DFT results

crystal & symmetry & method & net magnetization [μB/atom] \\
\hline
BaZn2ThO5 & P4/mmm & r²SCAN & 0.00 \\